Calculated properties

TaCoNiIr [Pmmm] by r²SCAN -> total DOS at the Fermi energy calculated with SOC 0.28 per eV per atom, cohesive energy E_c including the spin-orbit interaction 6.19 eV per atom